First-principles data

PBE+D3 predicts that Cd2KLaO4 in No. 123 (uniaxial strain ∥ [100]: +1%) has an electronic DOS in a window of about ±0.2 eV centered on the Fermi energy of 0.086 states/eV per atom.

DFT-PBEsol gives Nb2Se3 in No. 11 an electronic DOS in a window of about ±0.2 eV centered on the Fermi energy of 0.509 states/eV per atom.

DFT (r2SCAN) predicts that ordered HgS0.5Se0.5 in No. 166 (same cell size and shape as Cd2SSe) has an electronic DOS in a window of about ±0.2 eV centered on the Fermi energy of 0.434 states/eV per atom and a mean magnitude of the group velocity on the Fermi surface of 5.179 10⁵ m/s.

RPBE gives Mo2N3Ta in No. 164 (under an applied pressure of 1.5 GPa) an electronic DOS in a window of about ±0.2 eV centered on the Fermi energy of 0.553 states/eV per atom.

SCAN predicts that ordered Hf0.4Ti0.6N in No. 12 (+1% equibiaxial strain in (001)) has an electronic DOS in a window of about ±0.2 eV centered on the Fermi energy of 0.403 states/eV per atom.

DFT (LDA) predicts that MoReS2Te2 in No. 156 (+0.8% equibiaxial strain in (0001)) has an electronic DOS in a window of about ±0.2 eV centered on the Fermi energy of 0.450 states/eV per atom.

DFT-PBE gives AlGaNP in No. 25 (uniaxial strain ∥ [100]: -1.5%) (remark: doubtful) an electronic DOS in a window of about ±0.2 eV centered on the Fermi energy of 0.057 states/eV per atom.

DFT-PBE predicts that platinum (Pt) has an electronic DOS in a window of about ±0.2 eV centered on the Fermi energy of 1.893 states/eV per atom, a mean magnitude of the group velocity on the Fermi surface of 4.093 10⁵ m/s, a G_VRH of 56.84 GPa, a modulus of elasticity (Hill average) of 158.6 GPa, an elastic stiffness coefficient c11 of 312.6 GPa and an elastic stiffness coefficient c12 of 222.7 GPa. Experiment gives it a shear modulus of 60.9 GPa (annealed), a Young's modulus of 170 GPa (fcc), a C11 of 347 GPa (fcc) and a C12 of 250.7 GPa (cubic, single crystal).

DFT (LDA) predicts that MoReS4 in No. 187 (under an applied pressure of 0.5 GPa) has an electronic DOS in a window of about ±0.2 eV centered on the Fermi energy of 0.544 states/eV per atom.

DFT (LDA) predicts that CoF6K2Mn in No. 123 (uniaxial strain ∥ [100]: +2.4%) (remark: not the ground state) has an electronic DOS in a window of about ±0.2 eV centered on the Fermi energy of 0.562 states/eV per atom, a spin polarisation of the electronic states near the Fermi level of -69.64 % and a largest atomic spin magnetic moment of 4.412 μ_B.

DFT-PBE predicts that AuFLuP in No. 160 has an electronic DOS in a window of about ±0.2 eV centered on the Fermi energy of 0.289 states/eV per atom and a mean magnitude of the group velocity on the Fermi surface of 3.285 10⁵ m/s.

DFT-PBEsol predicts that AgAl2Ti in No. 187 (same cell size and shape as AgCuAl2) has an electronic DOS in a window of about ±0.2 eV centered on the Fermi energy of 0.533 states/eV per atom and a mean magnitude of the group velocity on the Fermi surface of 3.907 10⁵ m/s.

DFT-PBEsol gives Ti2W in No. 139 (-0.75% equibiaxial strain in (001)) an electronic DOS in a window of about ±0.2 eV centered on the Fermi energy of 1.676 states/eV per atom, a mean magnitude of the group velocity on the Fermi surface of 2.803 10⁵ m/s, an energy relative to the unstrained structure of 1.201 meV/atom and an average in-plane stress (σxx + σyy)/2 (tensile > 0) of -1.629 GPa.

vdW-DF-cx predicts that MoPt2-type VPt2 in Immm has an electronic DOS in a window of about ±0.2 eV centered on the Fermi energy of 0.689 states/eV per atom and a mean magnitude of the group velocity on the Fermi surface of 4.632 10⁵ m/s.

DFT-PBEsol gives Ti3Co3GeSi2 in P-62m (at 12 GPa) an electronic DOS in a window of about ±0.2 eV centered on the Fermi energy of 0.705 states/eV per atom.

DFT-PBE gives P3TaZr2 in No. 139 an electronic DOS in a window of about ±0.2 eV centered on the Fermi energy of 0.521 states/eV per atom.

DFT (LDA) predicts that ordered In0.8Ga0.2Bi in No. 119 (remark: doubtful) has an electronic DOS in a window of about ±0.2 eV centered on the Fermi energy of 0.092 states/eV per atom.

revPBE+D3(BJ) predicts that hcp elemental cadmium has an electronic DOS in a window of about ±0.2 eV centered on the Fermi energy of 0.228 states/eV per atom, a G_VRH of 23.80 GPa, a modulus of elasticity (Hill average) of 62.55 GPa, an elastic stiffness coefficient c11 of 129.9 GPa, an elastic stiffness coefficient c12 of 51.19 GPa and an elastic stiffness coefficient c13 of 33.32 GPa. Experiment gives Cd (P63/mmc) a shear modulus of 24.1 GPa, a Young's modulus of 55 GPa (close-packed hexagonal), a C11 of 121 GPa (hexagonal, single crystal, 293 K, isothermal), a C12 of 39.8 GPa (single crystal, 298 K) and a C13 of 41 GPa.

DFT-PBEsol predicts that PbSi3 in No. 160 has an electronic DOS in a window of about ±0.2 eV centered on the Fermi energy of 0.122 states/eV per atom.

DFT (LDA) gives ordered W0.5Mo0.5 in No. 38 ([010] axis strained by +1.5%, remaining dimensions unchanged) an electronic DOS in a window of about ±0.2 eV centered on the Fermi energy of 0.541 states/eV per atom.

rev-vdW-DF2 predicts that TiSeTe in P-6m2 (+1.5% biaxial strain in the (0001) plane) has an electronic DOS in a window of about ±0.2 eV centered on the Fermi energy of 0.591 states/eV per atom, an energy relative to the unstrained structure of 3.029 meV/atom and an average in-plane stress (σxx + σyy)/2 (tensile > 0) of 1.427 GPa.

WC predicts that titanium(III) nitride (TiN) (+1.8% shear deformation between [110] and [001]) has an electronic DOS in a window of about ±0.2 eV centered on the Fermi energy of 0.405 states/eV per atom, a mean magnitude of the group velocity on the Fermi surface of 7.249 10⁵ m/s, an energy relative to the unstrained structure of 1.512 meV/atom and a shear stress τ of 2.930 GPa.

GFN1-xTB (tight binding) predicts that PtSe4Ti in No. 164 (+1% equibiaxial strain in (0001)) (remark: doubtful: it relaxed to a cell whose proportions differ from the given one's by over 8%) has an electronic DOS in a window of about ±0.2 eV centered on the Fermi energy of 0.851 states/eV per atom, an energy relative to the unstrained structure of 1.451 meV/atom and an average in-plane stress (σxx + σyy)/2 (tensile > 0) of 1.075 GPa.

r2SCAN+rVV10 gives CoW5 in No. 65 (under an applied pressure of 5 GPa) an electronic DOS in a window of about ±0.2 eV centered on the Fermi energy of 0.594 states/eV per atom, a spin polarisation of the electronic states near the Fermi level of 7.57 % and a largest atomic spin magnetic moment of 1.792 μ_B.

WC gives MnPd in No. 221 (same cell size and shape as NiMn) an electronic DOS in a window of about ±0.2 eV centered on the Fermi energy of 0.812 states/eV per atom, a mean magnitude of the group velocity on the Fermi surface of 4.492 10⁵ m/s, a spin polarisation of the electronic states near the Fermi level of -35.88 % and a largest atomic spin magnetic moment of 3.459 μ_B. Experiment gives unstrained MnPd (CuAuI type, P4/mmm) an ordered moment of 4.4 μB (for Mn, 298 K, neutron diffraction).

SCAN predicts that MnNbZr in No. 74 has an electronic DOS in a window of about ±0.2 eV centered on the Fermi energy of 0.810 states/eV per atom, a spin polarisation of the electronic states near the Fermi level of -9.04 % and a largest atomic spin magnetic moment of 2.267 μ_B.

DFT-PBEsol gives Nb2C in P-3m1 (+1% biaxial strain in the (0001) plane) an electronic DOS in a window of about ±0.2 eV centered on the Fermi energy of 0.507 states/eV per atom, an energy relative to the unstrained structure of 4.139 meV/atom and an average in-plane stress (σxx + σyy)/2 (tensile > 0) of 4.744 GPa.

DFT-PBE predicts that NbO6Pb2Ru in No. 123 has an electronic DOS in a window of about ±0.2 eV centered on the Fermi energy of 0.281 states/eV per atom, a spin polarisation of the electronic states near the Fermi level of -50.25 % and a largest atomic spin magnetic moment of 0.833 μ_B.

revTPSS gives NbO6Sr2Ti in No. 123 an electronic DOS in a window of about ±0.2 eV centered on the Fermi energy of 0.212 states/eV per atom.

revTPSS predicts that MoN2Zr in No. 123 (same cell size and shape as HfZrN2) has an electronic DOS in a window of about ±0.2 eV centered on the Fermi energy of 0.693 states/eV per atom and a mean magnitude of the group velocity on the Fermi surface of 4.452 10⁵ m/s.

DFT-PBE gives Hf4C3N in R-3m (+1% biaxial strain in the (0001) plane, other dimensions held) an electronic DOS in a window of about ±0.2 eV centered on the Fermi energy of 0.149 states/eV per atom, an energy relative to the unstrained structure of 4.549 meV/atom and an average in-plane stress (σxx + σyy)/2 (tensile > 0) of 5.897 GPa.

DFT (r2SCAN) predicts that Bi5Pb in No. 189 (under an applied pressure of 3 GPa) (remark: doubtful) has an electronic DOS in a window of about ±0.2 eV centered on the Fermi energy of 0.518 states/eV per atom.